First-principles data

1. CdBeZn2S4 (P3m1), applied [1-100]–[0001] shear of +6.75%: rMGGAC (remark: doubtful: the differences between the cells may be largely numerical noise or rounding) calculated band-gap energy 2.9 eV
2. Y2Sc2SeS3 (Pm): HSE calculated band-gap energy 0.0 eV
3. CaGeIn4S8 (R3m): r2SCAN+D3(BJ) calculated band-gap energy 0.0 eV
4. CaAuCuSi2 (F222): HSE calculated band-gap energy 0.0 eV
5. Cd3Se2Te (P3m1), (0001)-plane biaxial strain: +1.5%: HSE calculated band-gap energy 1.0 eV
6. AgAlTe2 (P4_2/m): HSE calculated band-gap energy 2.9 eV [lab value: AgAlTe2 (chalcopyrite, I-42d): band gap = 2.2 eV]
7. Sc3Pb (P63/mmc): MVS calculated band-gap energy 0.0 eV
8. Fr3HBr2 (P-3m1): PBE0+SOC calculated band-gap energy 4.2 eV